Computed values

compound; space group; theory; remark; formation energy from the elements [eV atom⁻¹]
Hf5ZrO3; R3; SCAN; doubtful: it includes the strain energy of another functional's geometry; -1.91
LiMgAg2Au3; #5; MACE-MPA-0 (machine-learned potential); -; -0.27